At the SevenNet-l3i5 (machine-learned potential) level, CoAs2O6 in P-31m, trigonal (remark: not the ground state) shows a volume of 10.3 Å³/atom. According to PBEsol+DMFT, Co2Pd6Ni(100) surface in Fmmm, orthorhombic (thickness t = 3.8 Å) has a largest lasting moment of a d shell in the paramagnet of 1.906 μB and a largest instantaneous moment of a d shell of 2.012 μB. At the HISS level, dicobalt boride(100) surface in I4/mcm, tetragonal (thickness t = 7.4 Å) shows a density of states within about 0.2 eV of the Fermi level of 0.079 states/eV per atom, a spin polarisation near the Fermi level of 98.25 % and a largest spin moment on one atom of 1.822 μB. At the HISS level, SrSnS2 in P21/m, monoclinic shows a calculated smallest direct gap of 1.024 eV. According to PET-OMAD-S+D3(BJ) (machine-learned potential), CuAgCd4Ga2Se8 in Pm has a bulk modulus of 61 GPa. According to PET-OMat-S (machine-learned potential), Li2AlGaTeSe3 in P1 has a bulk modulus of 33 GPa. At the HSE level, LaPdSn2(001) surface in Cmcm, orthorhombic (thickness t = 4.6 Å) shows a calculated band gap of 0.00 eV. According to LDA, Ti2Mo3Si4 in P21/c, monoclinic has a density of states within about 0.4 eV of the Fermi level of 0.718 states/eV per atom. According to GGA-PBEsol, the (11-20) surface of SrCaSi4 in P-3m1 (3.9 Å film) has a work function of 3.89 eV. At the SOGGA level, WCo2Al(110) surface in P4/mmm, tetragonal (thickness t = 5.7 Å) shows a work function of 4.74 eV. According to HSE12s, ScRhPtIn(100) surface in I-4m2, tetragonal (thickness t = 12.8 Å) has a work function of 3.97 eV. According to r²SCAN+D3(BJ), a two-dimensional crystal of NbSiSe in P4/nmm, tetragonal (1L) (remark: doubtful) has a work function of 4.61 eV. At the r²SCAN level, Hf5Zr3N8O4 in Imm2, orthorhombic shows an energy of mixing from Hf2N2O and Zr2N2O in the I4/mmm structure of 0.766 meV/atom. At the r²SCAN level, the O(i)^0 defect in In6GaSb7 in P1, triclinic (28-atom host supercell, chemical potentials taken from the elemental phases) shows a formation energy of -1.54 eV. According to r²SCAN+D3(BJ), Pt2AuAg3 in P-3m1 has a formation energy of -0.07 eV/atom. At the r²SCAN+SOC level, the Rh(Si) defect in tantalum disilicide in P3112, trigonal (1 out of 18) shows a density of states within about 0.4 eV of the Fermi level of 0.333 states/eV per atom.